First-principles data

## tetragonal zirconium silicate (ZrSiO4) in No. 141, missing O atom complexed with a missing Si atom
r²SCAN results
remark: v_O–v_Si(+2) can rearrange into a lower defect; the host may rearrange around v_O–v_Si(+2); the host may rearrange around v_O–v_Si(+1); v_O–v_Si can rearrange into a lower defect
transition level above valence band (+2/+1): 0.47 eV

## Cs3IO5 in Cmcm, S on O's site, site 8g at 0.19 0.75 0.25
r²SCAN with HSE06 band edges results
remark: further charges may be stable
zero phonon line (electron capture at charge +1): 2.32 eV
relaxation energy (electron capture at charge +1): 1.07 eV
mean phonon energy (electron capture at charge +1): 59 meV
classical barrier to nonradiative capture (electron capture at charge +1): 0.37 eV
emission peak if radiative (electron capture at charge +1): 1.26 eV
emission width at 300 K (electron capture at charge +1): 0.65 eV

## cubic Y4PdGa12 in No. 229, (110) facet, terminated by half a plane of Ga over 2 Ga and Y2Ga2 and, on the other side, terminated by half a plane of Ga over Y2PdGa2
r²SCAN results
mean surface energy: 1.16 J/m²
mean tensile surface stress averaged over directions: 1.0 N/m

## rhombohedral NiSc7Br12 in No. 148, (10-10) facet, terminated by Br over Br, Br, Sc, Br, Sc, Br, ScBr and NiSc
r²SCAN+rVV10 results
surface energy: 0.32 J/m²

## CuGaSe1.25Te0.75 in No. 122, randomly substituted solid solution
r²SCAN+rVV10 results
volume: 23.5 Å³ per atom

## Aurivillius-phase Bi2W2O9 in No. 60, (010) facet, terminated by 2 O over 4 O
r²SCAN results
tensile surface stress averaged over directions: 0.4 N/m

## La0.75Gd1.25Sn2O7 in No. 227, randomly substituted solid solution
r²SCAN results
formation energy: -2.81 eV per atom

## monoclinic CaGeSiO5 in No. 15, substitutional Li on the Ca site
r²SCAN with HSE06 band edges results
remark: further charges may be stable
unpaired electrons (charge 0): 1
unpaired electrons (charge -1): 0.00

## cubic MnSc2Se4 in No. 227, (110) facet, terminated by half a plane of Sc over Se
r²SCAN results
surface energy: 0.87 J/m²

## zinc-blende Ge0.5Si0.5, substitutional Al on the Ge site, in the growth environment that most promotes this defect
r²SCAN with HSE06 band edges results
formation energy with Fermi level in mid gap: 0.52 eV

## Cu2MgSnTe4 in I-42m, Sn on Mg's site
r²SCAN+rVV10 with HSE06 band edges results
remark: further charges may be stable
zero phonon line (hole capture at charge 0): 0.56 eV
relaxation energy (hole capture at charge 0): 0.20 eV
mean phonon energy (hole capture at charge 0): 13 meV
lower bound on the Huang Rhys factor (hole capture at charge 0): 16.4
classical barrier to nonradiative capture (hole capture at charge 0): 0.15 eV
emission peak if radiative (hole capture at charge 0): 0.35 eV

## 4H-silicon carbide in No. 186, substitutional S on the C site complexed with O in an interstitial position
HSE06 results
remark: S_C–O_i(+2) is lower with its parts further apart; shallow levels aren't counted
highest stable charge: 2 e

## rhombohedral LaGaO3 in R-3c, Mg on La's site, in the growth that favours it most
r²SCAN with HSE06 band edges results
remark: further charges may be stable
formation energy with Fermi level in mid gap: 1.28 eV

## orthorhombic LiB13C2 in No. 74, substitutional P on the C site
r²SCAN with HSE06 band edges results
emission width at 300 K (electron capture at charge 0): 0.49 eV

## Ruddlesden–Popper BaLa2In2O7, (001) facet, terminated by Ba2O2 over O, from the bulk band edges
r²SCAN results
electron affinity: 0.55 eV

## orthorhombic InGaS3 in No. 36, S-on-Ga antisite
r²SCAN+rVV10 with HSE06 band edges results
unpaired electrons (charge +3): 0.00
unpaired electrons (charge +1): 0.00
unpaired electrons (charge 0): 1
unpaired electrons (charge -1): 0.00

## CdSO4·H2O in P21/c, interstitial O
r²SCAN with HSE06 band edges results
unpaired electrons (charge +1): 1
unpaired electrons (charge 0): 0.00
unpaired electrons (charge -1): 1
unpaired electrons (charge -2): 0.00

## B-type yttrium oxide, Y interstitial, in the growth environment that most promotes this defect
r²SCAN with HSE06 band edges results
formation energy with Fermi level at valence band top (charge +3): -8.94 eV
formation energy with Fermi level at valence band top (charge +2): -4.42 eV
formation energy with Fermi level at valence band top (charge +1): 0.45 eV

## orthorhombic ordered AgSn0.5Ge0.5S2 in No. 31, substitutional Sb on the Sn site
r²SCAN with HSE06 band edges results
unpaired electrons (charge +1): 0.00
unpaired electrons (charge 0): 1
unpaired electrons (charge -1): 0.00

## orthorhombic Gd2ZrO5 in No. 63
r²SCAN results
volume: 16.2 Å³ per atom

## rock-salt germanium selenide in No. 225, (311) facet, terminated by half a plane of Se over Ge
r²SCAN results
tensile surface stress averaged over directions: -0.4 N/m

## arsenopyrite iron arsenic sulfide, H in an interstitial position, in the growth environment that most promotes this defect
r²SCAN with HSE06 band edges results
formation energy with Fermi level in mid gap: 1.48 eV

## SrIn1.75Y0.25O4 in Pnma, random alloy
r²SCAN results
volume: 13.5 Å³ per atom

## RuOCl2 in Immm
r²SCAN+rVV10 results
layer thickness between outermost nuclei: 3.25 Å
layer spacing in the crystal: 5.62 Å
shortest contact between layers: 3.50 Å

## monoclinic BaSn2O3 in No. 15, substitutional K on the Ba site, in the growth environment that most promotes this defect
r²SCAN with HSE06 band edges results
formation energy with Fermi level at valence band top (charge 0): 0.71 eV
formation energy with Fermi level at valence band top (charge -1): 0.75 eV

## monoclinic ordered Hf0.5Zr0.5O2 in No. 7, substitutional F on the O site complexed with substitutional Ga on the Hf site, ordered alloy structure
PBE0 results
binding energy (positive if they attract) (F_O(+1) + Ga_Hf(0) → F_O–Ga_Hf(+1)): 0.27 eV
binding energy (positive if they attract) (F_O(+1) + Ga_Hf(-1) → F_O–Ga_Hf(0)): 0.48 eV

## pyrite-type GeN2 in Pa-3, (210) surface, ending in half a plane of N over half a plane of Ge, half a plane of N and N, from the bulk band edges
HSE06 results
ionization potential: 6.30 eV

## beta-Ga2O3 in C2/m, Na on Ga's site, site 4i at 0.34 0 0.19, in the growth that favours it most
r²SCAN with HSE06 band edges results
remark: further charges may be stable
formation energy with Fermi level in mid gap: 3.15 eV

## double perovskite La2MgGeO6, Mg hopping between interstitial positions, ion charge: 2, path: the easiest
HSE06 on a learned potential's paths results
migration barrier: 0.30 eV

## monoclinic aluminum selenide (Al2Se3) in No. 9, Se interstitial
r²SCAN+rVV10 with HSE06 band edges results
transition level above valence band (+2/0): 0.41 eV
transition level below conduction band (+2/0): 2.56 eV
transition level above valence band (0/-2): 2.47 eV
transition level below conduction band (0/-2): 0.50 eV

## tetragonal strontium magnesium molybdate, substitutional F on the O site, Wyck. 8h, x/a = 0.22, y/b = 0.29, z/c = 0
r²SCAN with HSE06 band edges results
remark: further charges may be stable
emission width at 300 K (hole capture at charge 0): 0.64 eV

## BiAl2Se4 in P4/nnc, self-trapped electron
r²SCAN+rVV10 results
trapping energy: 0.25 eV
level below conduction band: 0.93 eV
distortion energy: 0.68 eV